Simulation summary

tin tungsten fluoride (SnWF6) (C2/c) | r2SCAN+U | sizes of spin moments (with spin-orbit coupling, W) 0.89 μB | net spin moment (with spin-orbit coupling) 1.96 μB per formula unit
intermetallic YbNi3Ga2 (P6/mmm) | r2SCAN | mean Bader basin volume (Yb) 15.6 Å³ | mean Bader basin volume (Ni) 14.2 Å³ | mean Bader basin volume (Ga) 14.7 Å³
potassium lithium europium fluoride (K5Li2EuF10) (Pnma) | r2SCAN | distance to the next valence band of its spin 0.00 eV | distance to the valence top of the other spin 0.97 eV
Ca2Bi2O5 (P-1) | r2SCAN | gap slope with pressure -54.9 meV/GPa | calculated gap slope with log volume 2.45 eV | calculated least direct gap slope with log volume 1.99 eV | hydrostatic bulk modulus 44.7 GPa
barium cobalt molybdenum oxide (Ba2CoMoO6) (Fm-3m) | GW (G0W0@r2SCAN) | calculated least direct gap 1.86 eV | calculated band gap with spin-orbit coupling 1.66 eV | quasiparticle weight at valence top 0.60 | quasiparticle weight at conduction bottom 0.66
Na3Li(NO3)4 (R32) | r2SCAN | calculated band gap 3.5 eV
BiCdS2Cl (Pnma) | r2SCAN | elastic constant (C11) 59.7 GPa | elastic constant (C12) 33.2 GPa | elastic constant (C13) 31.1 GPa | elastic constant (C22) 85.6 GPa | elastic constant (C23) 26.3 GPa | elastic constant (C33) 54.7 GPa
Cu10Sn3 (P63/m) | r2SCAN | colour CIELAB (L*) 83 | colour CIELAB (a*) 6 | colour CIELAB (b*) 5 | colour CIELAB (C*) 8
rubidium lead tungsten oxide (Rb2PbW3O12) (R-3m) | r2SCAN | electron mass (in the ab plane) 2.5 m_e | electron mass (along c) 2.1 m_e
intermetallic PuIn (P4/mmm) | r2SCAN | electrons per atom (filled shells, Pu 6d) 2.3 | band centre from the Fermi level (filled shells, Pu 6d) -2.14 eV | electrons per atom (filled shells, Pu 5f) 5.4 | band centre from the Fermi level (filled shells, Pu 5f) -0.85 eV | electrons per atom (filled shells, In 5s) 1.0 | band centre from the Fermi level (filled shells, In 5s) -5.38 eV
LiB13C2 (Imma) | r2SCAN | volume 8 Å³/atom
Sc4PdPt2Au (R-3m) | r2SCAN | interband ε2 (0.5 eV) 81 | interband ε2 (0.75 eV) 26 | interband ε2 (1 eV) 13 | interband ε2 (1.25 eV) 7.3 | interband ε2 (1.5 eV) 6.5 | interband ε2 (2 eV) 5.5
intermetallic Pt4CuSn (C2/m) | r2SCAN | electrons per atom (filled shells, Pt 5d) 9.1 | band centre from the Fermi level (filled shells, Pt 5d) -3.09 eV | electrons per atom (filled shells, Cu 3d) 9.7 | band centre from the Fermi level (filled shells, Cu 3d) -2.55 eV | electrons per atom (filled shells, Sn 5s) 1.3 | band centre from the Fermi level (filled shells, Sn 5s) -8.89 eV
manganese molybdenum oxide (MnMo2O8) (P-1) | r2SCAN+U+rVV10 | electron mass within layers 2.2 m_e | electron density of states mass 5.6 m_e | effective density of conduction states at 300 K 3.4e+20 per cm³ | distance to the next conduction band of its spin 0.27 eV | hole mass 4.3 m_e | hole mass within layers 4.2 m_e
Sr4Ir2Ga3 (C2/m) | r2SCAN | unscreened plasma energy of free electrons 2.92 eV | least unscreened plasma energy over polarisations 2.14 eV | lowest plasmon 11.10 eV | plasmonic quality −ε1/ε2 at 633 nm 0.34 | sunlight absorbed by an opaque piece 47 % | daylight through a 10 nm film 42 %
Fe4Pt5Ga (P4/mmm) | r2SCAN | nearest neighbours (Pt–Ga) 2.67 Å | nearest neighbours (Fe–Pt) 2.68 Å
intermetallic W2NiPt8 (C2/m) | r2SCAN | elastic constant (C46) -2.9 GPa
Sc4BiAsSe2 (P2/m) | r2SCAN | nearest neighbours (Sc–Se) 2.72 Å | nearest neighbours (Sc–As) 2.73 Å | nearest neighbours (Sc–Bi) 2.89 Å
sodium silver chromium chloride (NaAgCrCl6) (C2) | r2SCAN+U | electron density of states mass 16 m_e | effective density of conduction states at 300 K 1.5e+21 per cm³ | distance to the next conduction band of its spin 0.00 eV | hole mass 22 m_e | hole density of states mass 11 m_e | effective density of valence states at 300 K 8.8e+20 per cm³
zirconium vanadium boride (ZrVB3) (Cmcm) | r2SCAN | states at the Fermi level 0.20 per eV per atom
Ti3Al4C6 (R-3m) | r2SCAN | states at the Fermi level 0.16 per eV per atom
La2PdAl3 (P63/mmc) | r2SCAN | reflectance (450 nm) 59 % | reflectance (550 nm) 62 % | reflectance (633 nm) 59 % | reflectance (650 nm) 59 %
AgIrCl2F4 (C2/m) | r2SCAN | field gradient Vzz (F) 17.9 ×10²¹ V/m² | field gradient's asymmetry (F) 0.31
intermetallic Y3Zn2Al (P4/mmm) | r2SCAN | permittivity at 633 nm (ε1) 2.4 | permittivity at 633 nm (ε2) 23
cesium yttrium indium selenide (CsY2InSe4) (P-6m2) | r2SCAN+rVV10 | electron effective mass 0.73 m_e
thallium strontium neptunium bromide (Tl2SrNpBr8) (P2/m) | r2SCAN+rVV10 | electron mass (along b) 12 m_e | electron mass (at 20° from the normal to the ab plane) 16 m_e | electron mass (at 20° from a) 32 m_e
intermetallic Ti4VRu5 (P4/mmm) | r2SCAN | mean Bader basin volume (Ti) 9.0 Å³ | mean Bader basin volume (V) 9.7 Å³ | mean Bader basin volume (Ru) 19.2 Å³
intermetallic HfTaMnFe (F-43m) | r2SCAN | interband ε2 (0.5 eV) 45 | interband ε2 (0.75 eV) 23 | interband ε2 (1 eV) 19 | interband ε2 (1.25 eV) 19 | interband ε2 (1.5 eV) 25 | interband ε2 (2 eV) 25
CaSbCl6 (C2/m) | r2SCAN+rVV10 | electron mass within layers 6.0 m_e | electron density of states mass 9.3 m_e | effective density of conduction states at 300 K 7.1e+20 per cm³ | distance to the next conduction band of its spin 3.45 eV | hole mass 6.3 m_e | hole mass within layers 6.2 m_e
lead gallium uranium bromide (PbGa2UBr8) (P2/m) | r2SCAN+U shifted to the HSE06 gap | calculated onset above band gap 0.14 eV | onset of direct absorption at 10 per μm 4.26 eV | direct absorption at 589 nm 0.00 per μm | efficiency of an ideal solar cell 0.5 μm thick by direct absorption 17.0 %
ErAl (Pbcm) | r2SCAN | volume 23 Å³/atom
LaSi2P6 (Cmc21) | r2SCAN | bulk modulus 66 GPa